Formula, Symmetry, Case, Method, Remark, LTC at 300 K with a 20 nm boundary MFP [W/m-K], LTC at 300 K with a 100 nm boundary MFP [W/m-K], LTC at 300 K with a 1000 nm boundary MFP [W/m-K]
3C-silicon carbide, "F4̄3m, No. 216", "Auᵢ, charge +1, no free-carrier scattering, 1e20 defects/cm³", HSE06 (partly with r2SCAN force constants) + T-matrix and Boltzmann transport, "the same calculation in r2SCAN missed its lab check on dopants that give free carriers; the defect's scattering is probably a little low; from a small supercell, whose images affect the defect strongly", 26.6, 53.3, 80.1